{"formula": "tetragonal Mn2Co3IrSi2", "sg": "P-4m2, No. 115", "xc": "DFT-r2SCAN", "energy of formation [eV per atom]": -0.52}
{"formula": "TlZr2AsSe2", "sg": "R-3m", "xc": "r2SCAN+rVV10", "energy of formation [eV per atom]": -1.26}
{"formula": "cubic HgIr2Se4", "sg": "Fd-3m, No. 227", "xc": "r2SCANh", "energy of formation [eV per atom]": -0.43}
{"formula": "CsTiCl3", "sg": "C2/m", "xc": "r2SCAN+U", "energy of formation [eV per atom]": -2.10, "observed": "CsTiCl3 (P63/mmc): formation enthalpy = -245.7 kcal/mol"}
{"formula": "tetragonal CdZnSi2P4", "sg": "I-4, No. 82", "xc": "DFT-HSE06", "energy of formation [eV per atom]": -0.32}
{"formula": "tetragonal CoPt2Zn", "sg": "I4/mmm, No. 139", "xc": "DFT-r2SCAN", "energy of formation [eV per atom]": -0.36}
{"formula": "monoclinic Pt5Cd2AlSi7", "sg": "C2/c, No. 15", "xc": "DFT-r2SCAN", "energy of formation [eV per atom]": -0.53}
{"formula": "cubic Ca6ZrO8", "sg": "Fm-3m, No. 225", "xc": "r2SCAN0", "energy of formation [eV per atom]": -3.34}
{"formula": "monoclinic Ti8Pb3O4", "sg": "C2/m, No. 12", "xc": "DFT-r2SCAN", "energy of formation [eV per atom]": -1.37}
{"formula": "monoclinic Hg3Ga2S6", "sg": "P21, No. 4", "case": "NSP calculation", "xc": "DFT-r2SCAN", "energy of formation [eV per atom]": -0.49}
{"formula": "GdGe39SbTe8Se31", "sg": "P1", "xc": "DFT-r2SCAN", "energy of formation [eV per atom]": -0.17}
{"formula": "monoclinic In7As5Te3", "sg": "Cm, No. 8", "xc": "r2SCAN+rVV10", "energy of formation [eV per atom]": -0.37}
{"formula": "hexagonal PdBi", "sg": "P63/mmc, No. 194", "xc": "r2SCAN+rVV10", "energy of formation [eV per atom]": -0.31}
{"formula": "orthorhombic dititanium oxide (Ti2O)", "sg": "Cmcm, No. 63", "xc": "DFT-r2SCAN", "energy of formation [eV per atom]": -1.78}
{"formula": "trigonal Cs3Ti8O8N4", "sg": "P-3m1, No. 164", "xc": "DFT-r2SCAN", "energy of formation [eV per atom]": -2.45}
{"formula": "CdV2O4(OH)2", "sg": "Pnma", "xc": "r2SCAN+U", "energy of formation [eV per atom]": -1.89}